Simulation summary

CuAu$_{5}$Ag$_{2}$In$_{6}$Sn$_{2}$ [Fmm2]
functional: SG4
remark: doubtful: it includes the strain energy of another functional's geometry
mixing energy relative to Au$_{3}$AgIn$_{3}$Sn and Cu$_{3}$AgIn$_{3}$Sn in the Pmm2 structure: 7.514 meV/atom